AlPdZrLi in No. 216 was studied in PBEsol, where its volume equals 15.7 Å³ per atom.